DFT results

gas-phase protolysis TaH2Cp2Cl + HCl → TaHCp2Cl2 + H2 by r²SCAN-D4//ωB97X-D3(BJ) (remark: the same calculation in ωB97M-V missed its lab check on activation energies) => enthalpy of the singlet transition state relative to the separated reactants at 298 K 44.2 kJ mol⁻¹
the gas-phase protolysis SiClI2CH3 + HI → SiClI3 + CH4 by PW6B95-D3(BJ)//ωB97X-D3(BJ) (remark: the same calculation in ωB97M-V missed its lab check on activation energies) => enthalpy of the singlet transition state relative to the separated reactants at 298 K 198.4 kJ mol⁻¹